BaSb4O6 (P4/mmm), on the lattice of BaV4O6 by LDA → theoretical band gap 0.00 eV
W3Au (Pm-3n) by PET-OMat-S (machine-learned potential) → formation energy per atom 0.35 eV per atom
PtV2S6 (C2/m), pressurized to 1.5 GPa by rVV10 → V/N 17.6 Å³ per atom
indium(III) antimonide (Cmcm), +3% [010]/[100] shear strain by PBEsol (remark: doubtful) → E(ε) − E(0) 2.280 meV atom⁻¹
TiNiAgAl (F-43m) by PET-OMat-S (machine-learned potential) → formation energy per atom -0.19 eV per atom
Ga7As3Bi4 (R3m) by r2SCAN → formation energy per atom -0.14 eV per atom
Ru6Co (R-3m), pressurized to 1.5 GPa by HSE06 → density of states within about 0.2 eV of the Fermi energy 0.534 states/eV per atom, degree of spin polarisation around EF -12.97 %, largest on-site spin moment 2.326 μ_B
WSbBi (I4/mmm), under uniaxial strain of +0.8% in the [001] direction by vdW-DF-C09 → density of states within about 0.2 eV of the Fermi energy 0.447 states/eV per atom
Ta2PdS6 (C2/m) by rev-vdW-DF2 → density of states within about 0.2 eV of the Fermi energy 0.130 states/eV per atom
RaMnTeO6 (P312), at 4 GPa by PBEsol → lattice parameter along the a axis 5.086 angstrom, length of lattice vector c 5.809 angstrom, ρ 6.438 g/cm3, mean nearest-neighbour distance 1.984 angstrom, shortest Ra–neighbor distance in the first coordination shell 2.681 angstrom, d_max from Ra to its first coordination shell 2.681 angstrom
SrCaF4 (P4/mmm), -2% biaxial strain in the (001) plane by DD-RSH-CAM → theoretical smallest valence-to-conduction band gap at the same k-point 13.27 eV
LaY2In3Se6 (C2/m), C2/m order with 56% unlike pairs by PBEsol → E_rel (reference: C2/m ordering, 67% unlike pairs) 0.029 meV atom⁻¹